We ran PBEsol on HfTi2 in No. 187 and found that its energy of formation is 0.1 eV per atom.
We ran PBEsol on Y2ScInN4 in No. 160 and found that its energy of formation is -1.4 eV per atom.
When TiPtSe2Te2 in Cm is calculated with LDA (remark: doubtful: it includes the strain energy of another functional's geometry), the energy of formation is -0.7 eV per atom.
We ran PBE on monoclinic ZrO2 in P21/c (remark: doubtful: it includes the strain energy of another functional's geometry) and found that its energy of formation is -3.4 eV per atom. Experiment gives it a formation enthalpy of -261.5 kcal/mol (monoclinic, 298 K).
When K5AuAsP in No. 186 is calculated with revPBE, the energy of formation is -0.4 eV per atom.
When D022 TiAl3 in I4/mmm is calculated with SevenNet-l3i5 (machine-learned potential), the energy of formation is -0.4 eV per atom. As measured, it has a formation enthalpy of -145.2 kJ/mol (from fcc Al and alpha-Ti).
We ran rev-vdW-DF2 on SnPtSe4 in No. 10 and found that its energy of formation is -0.4 eV per atom.
We ran r2SCAN on Pd3Pt2NiSi2Ge in No. 6 and found that its energy of formation is -0.6 eV per atom.
When PdTeSe in P3m1 is calculated with BLYP (remark: doubtful: it includes the strain energy of another functional's geometry), the energy of formation is -0.2 eV per atom.
We ran PBE+D3(BJ) on SnSSe in C2/m and found that its energy of formation is -0.4 eV per atom.
When InGa2Al2Sb5 in No. 160 is calculated with PBE, the energy of formation is -0.1 eV per atom.
When epsilon-FeSi is calculated with r2SCAN+rVV10, the energy of formation is -0.3 eV per atom. In experiments on FeSi (P213), the formation enthalpy is -80.3 kJ/mol (298 K).